DFT results

When a hexagonal Re(101̄0) contact on monoclinic In₂Si₂O₇(110) is calculated with r²SCAN+rVV10 with HSE06 band edges (remark: this method failed a lab check: a barrier's change between two metals on one substrate), the n-type barrier height is 0.548 eV and the p-type barrier height is 4.23 eV. When single-layer MoS₂ contacted by Zr(0001) is calculated with r²SCAN+rVV10 with HSE06 band edges (remark: the sheet didn't stay whole; this method failed a lab check: a barrier's change between two contacts, against spectra), the n-type barrier height is 0.817 eV and the p-type barrier height is 1.26 eV. When BP(110) covered by NiSi₂ is calculated with r²SCAN with HSE06 band edges (remark: this method failed a lab check: a barrier's change between two contacts on one III–V crystal; this method failed a lab check: a barrier's change between two nitrides or other such compounds on Si or Ge), the n-type barrier height is 1.07 eV and the p-type barrier height is 0.874 eV. We ran r²SCAN+rVV10 with HSE06 band edges on a tetragonal FePt(001) contact on cubic ZnTe(100) (remark: this method failed a lab check: a barrier's change between two metals on one substrate) and found that its n-type barrier height is 1.60 eV and its p-type barrier height is 0.432 eV. When an orthorhombic V₂B₃(010) contact on orthorhombic LaYO₃(100) is calculated with r²SCAN+rVV10 with HSE06 band edges (remark: this method failed a lab check: a barrier's change between two metals on one substrate), the n-type barrier height is 2.00 eV and the p-type barrier height is 4.36 eV. We ran r²SCAN+rVV10 with HSE06 band edges on a cubic LaRh₂(111) contact on trigonal Ge₂As₂Te₅(0001) (remark: this method failed a lab check: a barrier's change between two metals on one substrate) and found that its n-type barrier height is 0.0115 eV and its p-type barrier height is 0.440 eV. We ran r²SCAN+rVV10 with HSE06 band edges on Fd-3m LaNi2(100) on P63mc CdSe(11-20) (remark: this method failed a lab check: a barrier's change between two metals on one substrate) and found that its n-type barrier height is -0.263 eV and its p-type barrier height is 1.72 eV. We ran r²SCAN+rVV10 with HSE06 band edges on the interface between Bi(0001) and lithium metasilicate-type Li₂SiO₃(100) and found that its n-type barrier height is 4.07 eV. We ran r²SCAN+rVV10 with HSE06 band edges on single-layer ZrS₃ contacted by PtTe₂ (remark: this method failed a lab check: a barrier's change between two contacts, against spectra) and found that its n-type barrier height is 0.144 eV and its p-type barrier height is 1.88 eV. We ran r²SCAN+rVV10 with HSE06 band edges on a tetragonal YB₄(100) contact on cubic InP(111)B (remark: this method failed a lab check: a barrier's change between two metals on one substrate) and found that its n-type barrier height is 0.611 eV and its p-type barrier height is 0.771 eV. We ran r²SCAN+rVV10 with HSE06 band edges on an orthorhombic IrGe(001) contact on cubic BeSe(110), coincidence cell 2 (remark: this method failed a lab check: a barrier's change between two metals on one substrate) and found that its n-type barrier height is 2.01 eV and its p-type barrier height is 1.32 eV. We ran r²SCAN+rVV10 with HSE06 band edges on Ce(111) on Sr-ended SrZrO3(010) (orthorhombic perovskite structure) and found that its n-type barrier height is 0.721 eV. We ran r²SCAN+rVV10 with HSE06 band edges on a cubic TiTc(100) contact on hexagonal BaAgP(101̄0) (remark: this method failed a lab check: a barrier's change between two metals on one substrate) and found that its n-type barrier height is 0.771 eV and its p-type barrier height is -0.0362 eV. When Dy on SiGe(110) is calculated with r²SCAN with HSE06 band edges (remark: 4f levels left out), the n-type barrier height is 0.728 eV and the p-type barrier height is 0.307 eV. We ran r²SCAN+rVV10 with HSE06 band edges on the interface between Au(001) and Ga₂O₃(0001) (corundum type) and found that its n-type barrier height is 2.27 eV. When Au on Ga2O3 (β) is measured, the Schottky barrier for electrons is 1.98 eV (C-V). We ran r²SCAN+rVV10 with HSE06 band edges on Pd(001) on Bi2O3(−101) (bismite structure) and found that its n-type barrier height is 1.84 eV.